Computed values

Calculations on Sn3Ge3Pb2 (R3m) with DFT-r2SCAN (remark: without LO-TO splitting) yield a highest zone-center phonon frequency of 239 cm-1. Calculations on MgCd2HgSe4 (Amm2) with DFT-PBEsol yield a transverse speed of sound in a polycrystal of 1.611 km/s and an elastic Debye temperature of 178.4 K. With rVV10, we obtain for ZrSn2Se6 (C2/m) (in the ZrSn2S6 lattice) a density of states within about 0.2 eV of the Fermi level of 0.198 states/eV per atom. With DFT-PBEsol, we obtain for Be2Cd2S3Se (P3m1) a lowest optical phonon at the zone centre (negative if imaginary) of 37.55 cm⁻¹.